Computed values

* SrCaOsH6 (space group F-43m): HSE06 (remark: doubtful: it includes the strain energy of another functional's geometry) ΔH_mix relative to Sr2OsH6 (Fm-3m) and Ca2OsH6 (Fm-3m) 11.77 meV per atom